DFT (r2SCAN) gives tetragonal Cu₂La₂Sr in P4/mbm, #127 a La 5d orbital occupancy per atom of 2.6, a La 5d-band center vs. EF (occupied states) of -1.45 eV, a La 4f orbital occupancy per atom of 0.1, a La 4f-band center vs. EF (occupied states) of -1.43 eV, a Cu 3d orbital occupancy per atom of 9.7 and a Cu 3d-band center vs. EF (occupied states) of -3.14 eV.